First-principles data

amorphous Na2Si2O5, one H2O molecule, at one cell's bottleneck, in a ring of 1 Na, 5 Si and 6 O atoms, centred 2.21 Å from the nearest atom of the undisturbed glass, closest contact H to O 1.58 Å
functional: r²SCAN+rVV10
remark: a learned potential made the glass; for the intact gas, which may also react with the glass; a lower path may be missing
length of the diffusive jump over the energy barrier: 3.2 Å
max. net displacement of a matrix atom in the diffusion jump: 1.4 Å
single-hop migration barrier from the shallower site (coarser settings): 0.62 eV
activation energy for that single hop out of the deeper well (coarser computational settings): 0.82 eV

bare (0001)-oriented ruthenium surface, ordered monolayer of the carboxylic acid C8H8O2 (R-COOH → RCOO* + ½ H2, R = benzyl), surface density 3.97 molecules per nm², 2 in each cell
functional: BEEF-vdW on rev-vdW-DF2 geometries
remark: not checked against measurements
ΔE_rxn per molecule (vs uncoated surface + gas, negative if favourable): -1.34 eV
work function of the surface without the monolayer: 5.24 eV

La on Ta's site in amorphous Ta39Al14N47, mean over sites
functional: r²SCAN
remark: not checked against measurements; a learned potential made the glass
substitutional defect formation energy (bulk La and bulk Ta reservoirs): 0.90 eV

the transition state of the gas-phase oxygen transfer Rh(CH2CHCH2)(CO)2 + N2O → RhO(CH2CHCH2)(CO)2 + N2, singlet path
functional: ωB97X-D3(BJ)
absolute frequency of the imaginary mode: 684 cm-1
total Hirshfeld charge of the reactant 1 fragment: 0.23 e

Ge-substituted InSb (F-43m, 1.56% Ge occupancy on the Sb site, 2.3×10²⁰ cm⁻³), neutral dopants in a periodic supercell, lattice constants fixed at the undoped r2SCAN+rVV10 values, without SOC
functional: LAK on r²SCAN geometries
remark: not checked against measurements
hole–dopant coupling strength (RMS matrix element × cell volume, Δk = 0.42 Å⁻¹, 0.18 eV from the VBM): 46 eV Å³

sinoite (Si2N2O), pair made of substitutional P on the Si site and substitutional P on the Si site, lowest formation energy configuration for each q
functional: DD-r²SCAN
remark: not checked against measurements
minimum principal component of the elastic dipole tensor for q = 0 (positive = expansive): -11.6 eV
second-largest principal component of the elastic dipole tensor for charge state 0 (positive if the defect expands the lattice): -4.1 eV
P1 in the 0 charge state (elastic dipole principal values ordered P1 ≥ P2 ≥ P3, positive for dilatation of the crystal): 8.9 eV

reaction Ir(C2H4)2(acac)* → Ir(C2H4)2* + acac* on Ir(211) precovered with 1.6 acac per nm², 1.82 nm² cell, acac: acetylacetonate
functional: harmonic transition-state theory on r²SCAN+rVV10//rev-vdW-DF2
remark: the same calculation in rev-vdW-DF2 missed its lab check on clean surfaces' barriers; the layer has a lower arrangement that the search missed; the layer rearranges into a higher form than its reference, and a lower one may exist; the search may have missed a lower arrangement of the layer; DFT didn't follow the whole path; may be too fast, as any rise to the separated fragments isn't counted
lg(k_fwd/s⁻¹) at 200 °C: 10.2
lg(k_fwd/s⁻¹) at 300 °C: 10.3
lg(k_fwd/s⁻¹) at 400 °C: 10.4
log10 of the reactive sticking coefficient at 300 °C, neglecting site blocking by the layer: 0.0

cubic GaAs, substitutional Au on the Ga site, charge +1, spin 3/2, about C3v symmetry, nucleus: Ga with 4 As at 2.45 to 2.47 Å, 4.04 Å from the atom with the most spin, mean of 3 alike
functional: HSE
remark: the ground state is unsure
local spin population from Voronoi analysis: 0.019 electrons
spin-up minus spin-down s occupation in the atom's PAW sphere: -0.002 electrons
PAW-sphere p spin population of the atom: 0.009 electrons
integrated d spin density inside the atomic PAW sphere: 0.009 electrons

rutile TiO2, substitutional Fe on the Ti site, spin state with total moment 5 μB for defect charge -1 and 4 μB for defect charge -2
functional: HSE
remark: depends on the cell's size
(−/2−) charge transition level above the VBM: 2.59 eV
(−/2−) charge transition level below the CBM: 0.83 eV

aqueous cleavage of the Si-N bond of Si(OPO(OH)2)(OH)2-NHSiH3 (a cluster model of nitride in phosphoric acid) by H2PO4⁻, plus 3 explicit H2O, etchant conc. 1 M, proceeding associatively
functional: LC-ωPBE-D3(BJ)/SMD//B3LYP-D4
remark: this method missed its lab check; the change with temperature is unreliable; ωB97M-V's Si-N barriers are far below those from measured etch rates
log10 of the per-bond transition state theory rate in s⁻¹ at 80 °C in 1 M etchant: 7.4
log10 of the per-bond transition state theory rate in s⁻¹ at 160 °C in 1 M etchant: 8.4

bixbyite Y2O3, pair made of substitutional Ge on the Y site and substitutional N on the O site, q = +1, point group C1
functional: r²SCAN
N-Ge bond distance at the defect site: 1.865 Å
total magnetic moment (spin contribution): 1 μB

pristine (010) facet of β-phase Ga2O3, Cl atom (in Cl3Ti; bonded to Ti, and to Ga of the surface; one of 2 alike) of the adsorbed product of the step TiCl4 → TiCl3* + Cl*, 0.73 nm⁻² coverage
functional: HSE06 ΔSCF on r²SCAN+rVV10 geometries
remark: not checked against measurements; the surface is metastable, as it has a lower form; the product may have lower forms
EB(Cl 2p3/2) − EB(Cl 2p3/2, Cl bonded to Ti in TiCl4 gas): -0.84 eV

reaction Ni(tmeda)Cl2* + Al(N(CH3)2)2* → Ni(tmeda)Cl* + Al(N(CH3)2)2Cl* on Al-terminated Ni2Al3(10-11), tmeda: tetramethylethylenediamine
functional: RPBE//rev-vdW-DF2
remark: this method puts whole depositions too far uphill
reaction energy at infinite separation of the adsorbed species: -1.13 eV

gaseous GeCl, name: chlorogermylidyne radical
functional: binary-encounter-Bethe (BEB) theory on G0W0 levels//ωB97X-D3(BJ)
remark: not checked against measurements
incident electron energy at maximum ionization cross section: 56 eV

amorphous multicomponent oxide with In, Ga and Zn cations in a mole ratio of 5:1:3, interstitial H (charge -1; with two electrons trapped on metals)
functional: r²SCAN
remark: not checked against measurements; a learned potential made the glass; with the core hole its sign may differ; most sites may ionize in a larger cell; some sites aren't minima in HSE06; most sites include a lasting rearrangement of the glass; most sites are probably less stable than at charge +1
site-to-site 1σ variation in the initial-state O 1s CLS for 26 sites, each an average over O within 4 Å of the defect other than hydroxyl O, relative to the same atoms without the defect: 0.09 eV

gaseous RuH(iPr-amd)(CO)2, name: dicarbonyl(N,N'-diisopropylacetamidinato)hydridoruthenium
functional: G0W0@ωB97X-D3(BJ)//ωB97X-D3(BJ)
remark: not checked against measurements
electron binding energy of occupied level 19, numbered downward from the highest with degenerate levels taken together: 15.6 eV
electron binding energy of occupied level 20, numbered downward from the highest with degenerate levels taken together: 16.2 eV
electron binding energy of occupied level 21, numbered downward from the highest with degenerate levels taken together: 16.8 eV
electron binding energy of occupied level 22, numbered downward from the highest with degenerate levels taken together: 17.4 eV
electron binding energy of occupied level 23, numbered downward from the highest with degenerate levels taken together: 18.5 eV
electron binding energy of occupied level 24, numbered downward from the highest with degenerate levels taken together: 18.7 eV